| Crystal | System | Functional | Remark | Result |
|---|---|---|---|---|
| freestanding ZrO2 membrane with (100) faces and 5 cation layers, derived from the polar oIII polymorph (Pca2_1) | bulk polarization along c, pristine surfaces | r2SCAN+rVV10 | not checked against measurements; it may have no barrier to the lower form; only metastable; the k-mesh can miss a band edge | ionisation energy (mean of both faces) 7.58 eV; average electron affinity (EA) of the top and bottom surfaces 3.58 eV; calculated band gap (counting any surface states) 4.00 eV |
| freestanding Hf0.5Zr0.5O2 membrane with (001) faces and 6 cation layers, derived from the polar oIII polymorph (Pca2_1) | 1 H2O adsorbed per side and 1 H⁺ moved to the negative side from the positive side for every 26 Å², alternately stacked Hf and Zr planes, polar direction parallel to c | HSE06 on r2SCAN+rVV10 geometries | this method missed its lab check; sensitive to the arrangement of H; the k-mesh can miss a band edge | IP (bulk VBM, P⁺ surface) 7.59 eV; ionization energy from the bulk VBM at the negative polar surface 6.47 eV |
| slab model of the monoclinic HfO2 (100) surface (P21/c, free-standing, 6 cation layers) | double-sided H2O adsorption, 2 per side per 27 Å² cell | HSE06 on r2SCAN+rVV10 geometries | this method missed its lab check; sensitive to the arrangement of H; the k-mesh can miss a band edge | IE from the bulk valence band edge (two-face mean) 7.94 eV |